Calculated properties

Formula, Symmetry, Case, Functional, Remark, Result
full-Heusler FeCo2Si, -, +1% biaxial strain in the (001) plane, PBE, doubtful, D(E) averaged from about 0.2 eV below to about 0.2 eV above E_F 0.757 states/eV per atom; spin polarization near the Fermi level -52.47 %
marcasite-type FeSe2, Pnnm, -, WC, -, lowest zone-center optical phonon frequency (negative if imaginary) 147.0 cm⁻¹
ordered ReSe0.5Te1.5, "Imm2, no. 44", -, r²SCAN+rVV10, -, calculated E_gap 0.00 eV
ZrSnSe4, "P-3m1, no. 164", -, rVV10, -, lowest zone-center optical phonon frequency (negative if imaginary) 22.42 cm⁻¹